Q: What does r2SCAN+U give for Rb$_2$MoF$_6$ in Cmc2$_1$ (remark: the magnetic order is undecided)?
A: The largest local moment is 1.09 Bohr magnetons, the volume magnetization μ$_{0M}$ is 0.15 T and the ferromagnetic stabilization energy relative to the lowest competing magnetic order is 0.0 meV per magnetic atom.

Q: What does r2SCAN meta-GGA give for CsMoF$_4$ in Immm?
A: The atomic volume is 18.6 Å3/atom.

Task: estimate the r2SCAN meta-GGA result for Re3MnC in P3m1.
Answer: largest local moment 3.55 Bohr magnetons, volume magnetization μ$_{0M}$ 0.00 T, spin polarization ratio at the Fermi energy (absolute value) 0.0 % and ferromagnetic stabilization energy relative to the lowest competing magnetic order -65.2 meV per magnetic atom

Task: estimate the DFT (PBE) result for BaSiOSe2 in P212121.
Answer: crystal density 4.19 g/cm3, energy relative to competing phases 39 meV per atom and cohesion energy 4.79 eV atom⁻¹

Task: estimate the r2SCAN+rVV10 result for GdPtCu$_2$Zn$_2$ in Imm2.
Answer: largest local moment 7.05 Bohr magnetons, volume magnetization μ$_{0M}$ 0.00 T, spin polarization ratio at the Fermi energy (absolute value) 0.0 % and ferromagnetic stabilization energy relative to the lowest competing magnetic order -12 meV per magnetic atom

Task: estimate the r2SCAN meta-GGA result for La2Mn3N4 in P-1.
Answer: ΔH$_f$ -1.01 eV atom⁻¹

Q: What does HSE06 hybrid DFT give for YCuMgSe$_2$S in Cmcm?
A: The atomic volume is 19.5 Å3/atom.

Task: estimate the r2SCAN meta-GGA result for FeCo$_2$Ge$_2$ in P-6m2.
Answer: largest local moment 2.09 Bohr magnetons, volume magnetization μ$_{0M}$ 0.92 T, spin polarization ratio at the Fermi energy (absolute value) 62 % and ferromagnetic stabilization energy relative to the lowest competing magnetic order 6.3 meV per magnetic atom

Task: estimate the r2SCAN meta-GGA result for DyAu2Si in Pnma.
Answer: crystal density 12.80 g/cm3, energy relative to competing phases 61 meV per atom and N(E$_F$) 0.34 per eV per atom

Task: estimate the r2SCAN meta-GGA result for ErRhGeH in Pnma.
Answer: crystal density 10.00 g/cm3 and N(E$_F$) 0.313 per eV per atom

Task: estimate the r2SCAN meta-GGA result for TiNb$_2$Fe$_3$C in I4$_1$/amd.
Answer: atomic volume 13.3 Å3/atom

Q: What does r2SCAN meta-GGA give for GdAgIn$_6$ in Fm-3m?
A: The crystal density is 8.13 g/cm3, the energy relative to competing phases is 87 meV per atom, the cohesion energy is 2.86 eV atom⁻¹ and the N(E$_F$) is 0.43 per eV per atom.

Q: What does DFT (PBE) give for La$_3$V$_4$O$_{12}$ in Pmm2?
A: The calculated band gap is 0.00 eV.

Q: What does HSE06 hybrid DFT give for Sr$_7$Ni$_2$O$_{12}$ in R32?
A: The magnetic moment per atom is 0.10 μB per atom.

Task: estimate the HSE06 hybrid DFT result for Au$_2$ThCl$_6$ in Ibam.
Answer: calculated band gap 3.29 eV

Task: estimate the r2SCAN meta-GGA result for Ba$_3$TiTc$_2$O$_9$ in Amm2.
Answer: crystal density 6.78 g/cm3, energy relative to competing phases 0 meV per atom and cohesion energy 6.01 eV atom⁻¹